Calculated properties

Within rev-vdW-DF2, tetragonal KH4WNS4 in #82 is found to have a volume per atom of 20 Å^3/atom.
Within hybrid DFT (HSE06), tetragonal PbAg2BeSe4 in #82 is found to have a volume per atom of 25 Å^3/atom.
tetragonal CuRuCaSi2 in #119 was studied in DFT (r2SCAN), where its volume per atom equals 16 Å^3/atom.
IF3 in Cmc21 (at 2 GPa) was studied in r2SCAN+D3(BJ), where its volume per atom equals 16 Å^3/atom.
Within hybrid DFT (HSE06), rhombohedral AgScSSe in #160 is found to have a volume per atom of 23 Å^3/atom.
Zr4PdAg in P4/mmm was studied in r2SCAN+D3(BJ), where its volume per atom equals 20 Å^3/atom.
Within SevenNet-0 (machine-learned potential), InAlN2 in R3m (+1.5% biaxial strain in the (10-10) plane) is found to have a volume per atom of 14 Å^3/atom.
tetragonal Zn6SeTe5 in #115 was studied in WC, where its volume per atom equals 28 Å^3/atom.
tetragonal Al4Ni5Ta in #123 was studied in DFT (PBEsol), where its volume per atom equals 12 Å^3/atom.
Within rVV10, monoclinic GeIBr2 in #12 (at 2 gigapascals) is found to have a volume per atom of 33 Å^3/atom.
HfRhPt in Imm2 was studied in DFT (r2SCAN), where its volume per atom equals 17 Å^3/atom.
Within PET-OMat-S (machine-learned potential), Lu2N in R-3m is found to have a volume per atom of 19 Å^3/atom.